Calculated properties

compound  symmetry  system  method  ionization potential [eV]
PbGeO2  Pc  atomically thin sheet, thickness of 2 layers  rev-vdW-DF2  4.73